Calculated properties

We ran r2SCAN on tetragonal Sc5ZrAu4 (P4/mmm) and found that its mean atoms-in-molecules (AIM) charge on Sc is 1.53 e, its mean atoms-in-molecules (AIM) charge on Zr is -0.83 e and its mean atoms-in-molecules (AIM) charge on Au is -1.71 e.
When trigonal PbHgNpBr6 (P-31c) is calculated with r²SCAN+rVV10, the mean atoms-in-molecules (AIM) charge on Pb is 1.21 e, the mean atoms-in-molecules (AIM) charge on Hg is 0.07 e, the mean atoms-in-molecules (AIM) charge on Np is 2.11 e and the mean atoms-in-molecules (AIM) charge on Br is -0.57 e.
We ran r2SCAN on NaLi2AsS4 (I-42m) and found that its mean atoms-in-molecules (AIM) charge on Na is 0.88 e, its mean atoms-in-molecules (AIM) charge on Li is 0.89 e, its mean atoms-in-molecules (AIM) charge on As is 1.23 e and its mean atoms-in-molecules (AIM) charge on S is -0.97 e.
We ran r²SCAN+U on cubic Ni3Sb4O6F6 (I-43m) and found that its mean atoms-in-molecules (AIM) charge on Ni is 1.45 e, its mean atoms-in-molecules (AIM) charge on Sb is 2.06 e, its mean atoms-in-molecules (AIM) charge on O is -1.30 e and its mean atoms-in-molecules (AIM) charge on F is -0.80 e.
We ran r2SCAN on cubic Sc3GeN (Pm-3m) and found that its mean atoms-in-molecules (AIM) charge on Sc is 1.47 e, its mean atoms-in-molecules (AIM) charge on Ge is -2.33 e and its mean atoms-in-molecules (AIM) charge on N is -2.08 e.
When YCoSi3 (Cmmm) is calculated with r2SCAN, the mean atoms-in-molecules (AIM) charge on Y is 1.68 e, the mean atoms-in-molecules (AIM) charge on Co is -1.08 e and the mean atoms-in-molecules (AIM) charge on Si is -0.20 e.
When orthorhombic YPt2In5 (Immm) is calculated with r2SCAN, the mean atoms-in-molecules (AIM) charge on Y is 1.84 e, the mean atoms-in-molecules (AIM) charge on Pt is -1.58 e and the mean atoms-in-molecules (AIM) charge on In is 0.27 e.
We ran r2SCAN on orthorhombic CaYGa (Pnma) and found that its mean atoms-in-molecules (AIM) charge on Ca is 1.25 e, its mean atoms-in-molecules (AIM) charge on Y is 1.35 e and its mean atoms-in-molecules (AIM) charge on Ga is -2.60 e.
When monoclinic Cs2BaV3F12 (C2/m) is calculated with r²SCAN+U, the mean atoms-in-molecules (AIM) charge on Cs is 0.94 e, the mean atoms-in-molecules (AIM) charge on Ba is 1.74 e, the mean atoms-in-molecules (AIM) charge on V is 1.97 e and the mean atoms-in-molecules (AIM) charge on F is -0.79 e.
When orthorhombic HfZrCu6 (Pmm2) is calculated with r2SCAN, the mean atoms-in-molecules (AIM) charge on Hf is 1.61 e, the mean atoms-in-molecules (AIM) charge on Zr is 1.59 e and the mean atoms-in-molecules (AIM) charge on Cu is -0.53 e.
When cubic K2AgPdF6 (Fm-3m) is calculated with r2SCAN, the mean atoms-in-molecules (AIM) charge on K is 0.92 e, the mean atoms-in-molecules (AIM) charge on Ag is 1.02 e, the mean atoms-in-molecules (AIM) charge on Pd is 1.44 e and the mean atoms-in-molecules (AIM) charge on F is -0.71 e.
We ran r2SCAN on rhombohedral Sc4Au3Al (R-3m) and found that its mean atoms-in-molecules (AIM) charge on Sc is 1.58 e, its mean atoms-in-molecules (AIM) charge on Au is -1.95 e and its mean atoms-in-molecules (AIM) charge on Al is -0.49 e.
We ran r2SCAN on tetragonal ZrTi2Ru3 (P4/mmm) and found that its mean atoms-in-molecules (AIM) charge on Zr is 1.51 e, its mean atoms-in-molecules (AIM) charge on Ti is 1.45 e and its mean atoms-in-molecules (AIM) charge on Ru is -1.47 e.
We ran r2SCAN on tetragonal Ba2EuReO6 (I4/m) and found that its mean atoms-in-molecules (AIM) charge on Ba is 1.58 e, its mean atoms-in-molecules (AIM) charge on Eu is 1.81 e, its mean atoms-in-molecules (AIM) charge on Re is 2.71 e and its mean atoms-in-molecules (AIM) charge on O is -1.28 e.
When triclinic K2SnSi6O15 (P-1) is calculated with r2SCAN, the mean atoms-in-molecules (AIM) charge on K is 0.90 e, the mean atoms-in-molecules (AIM) charge on Sn is 2.71 e, the mean atoms-in-molecules (AIM) charge on Si is 3.34 e and the mean atoms-in-molecules (AIM) charge on O is -1.64 e.
We ran r2SCAN on orthorhombic Y2PtCu3 (Pmm2) and found that its mean atoms-in-molecules (AIM) charge on Y is 1.76 e, its mean atoms-in-molecules (AIM) charge on Pt is -1.56 e and its mean atoms-in-molecules (AIM) charge on Cu is -0.65 e.
We ran r²SCAN+U on monoclinic Sr5FeTi4O15 (C2/m) and found that its mean atoms-in-molecules (AIM) charge on Sr is 1.63 e, its mean atoms-in-molecules (AIM) charge on Fe is 1.99 e, its mean atoms-in-molecules (AIM) charge on Ti is 2.37 e and its mean atoms-in-molecules (AIM) charge on O is -1.31 e.
When tetragonal CaIr4Zn8 (I4/mmm) is calculated with r2SCAN, the mean atoms-in-molecules (AIM) charge on Ca is 1.41 e, the mean atoms-in-molecules (AIM) charge on Ir is -1.02 e and the mean atoms-in-molecules (AIM) charge on Zn is 0.34 e.
When orthorhombic Li3AgBr4 (Pmn2_1) is calculated with r²SCAN+rVV10, the mean atoms-in-molecules (AIM) charge on Li is 0.90 e, the mean atoms-in-molecules (AIM) charge on Ag is 0.48 e and the mean atoms-in-molecules (AIM) charge on Br is -0.79 e.
When orthorhombic Cr5MnCo6 (Cmmm) is calculated with r2SCAN, the mean atoms-in-molecules (AIM) charge on Cr is 0.64 e, the mean atoms-in-molecules (AIM) charge on Mn is 0.44 e and the mean atoms-in-molecules (AIM) charge on Co is -0.60 e.
We ran r2SCAN on tetragonal Co8In (I4/mmm) and found that its mean atoms-in-molecules (AIM) charge on Co is -0.04 e and its mean atoms-in-molecules (AIM) charge on In is 0.29 e.
We ran r2SCAN on rhombohedral Li4SrP2 (R-3m) and found that its mean atoms-in-molecules (AIM) charge on Li is 0.85 e, its mean atoms-in-molecules (AIM) charge on Sr is 1.42 e and its mean atoms-in-molecules (AIM) charge on P is -2.42 e.
When tetragonal K4La6OsI14 (P4/mnc) is calculated with r²SCAN+rVV10, the mean atoms-in-molecules (AIM) charge on K is 0.85 e, the mean atoms-in-molecules (AIM) charge on La is 1.58 e, the mean atoms-in-molecules (AIM) charge on Os is -2.60 e and the mean atoms-in-molecules (AIM) charge on I is -0.73 e.
When UPt4Ge12 (Im-3) is calculated with r2SCAN, the mean atoms-in-molecules (AIM) charge on U is 1.67 e, the mean atoms-in-molecules (AIM) charge on Pt is -1.01 e and the mean atoms-in-molecules (AIM) charge on Ge is 0.20 e.